Computed values

Crystal; System; Theory; Remark; −ΔE for the capture of 3 free H atoms, with q = -1 before and after capture [eV]; Eb relative to 3 isolated H atoms (Eb > 0 if bound), EF at midgap of Si [eV]; Binding energy relative to 3 atomic H (positive if bound), EF = E_VBM + Eg of Si [eV]
a Si vacancy with added 3 H near the interface of Si3N4 on Si(001); 1.2 Å into the Si from interface 1; HSE; "one site in one model; includes a wider rearrangement of the stack; the carrier is trapped on other atoms nearby; not checked against measurements"; 8.00; 8.24; 7.89